interstitial H in the near-interface region of the Si3N4/GaN(1-100) system, d = 0.0 Å from interface 2 into GaN, 1 N bond(s) for q = +1, 1 Si bond(s) for q = -1 by HISS (remark: one site in one model; the defect moves or rebonds away from this site; the H stays a proton, with its electrons on the stack's own atoms; its depth differs with its charge; the same calculation in HSE06 missed its lab check) → effective correlation energy U_eff at charge state 0 -1.02 eV